AgSbSe2 [C2/c]
functional: r2SCAN+rVV10 shifted to the HSE06 gap
refractive index at 589 nm in a direction 6° from the a axis: 4.33
real part of the refractive index for E ∥ b at 589 nm: 4.68
index of refraction at 589 nm almost perpendicular to the ab-plane: 5.51

RbFr2At3 [P-3m1]
functional: r2SCAN+rVV10
energy separation ΔE to the next valence band: 0.00 eV

Mo2GaInO8 [P-3m1]
functional: r2SCAN+U
Ga 4p PDOS per atom integrated over occupied states: 0.7
Ga 4p-band center vs. VBM (occupied states): -5.29 eV
Mo 4d PDOS per atom integrated over occupied states: 3.4
Mo 4d-band center vs. VBM (occupied states): -4.52 eV
O 2p PDOS per atom integrated over occupied states: 4.8
O 2p-band center vs. VBM (occupied states): -2.94 eV

Ga4AgRhY2 [Amm2]
functional: r²SCAN
real relative permittivity (n² − k²) at 633 nm: -0.62
ε2 at 633 nm: 20